Simulation summary

SrMnGaP [P4/nmm] / r2SCAN+rVV10 / optical absorption per unit volume of a small spherical particle in water between 400 and 700 nm: 26 μm²/μm³ / optical absorption per unit volume of a small spherical particle in water between 700 and 1350 nm: 6.3 μm²/μm³
Y6Ge2PS3 [C2/m, No. 12] / r2SCAN / optical absorption per unit volume of a small spherical particle in water between 400 and 700 nm: 16 μm²/μm³ / optical absorption per unit volume of a small spherical particle in water between 700 and 1350 nm: 7.2 μm²/μm³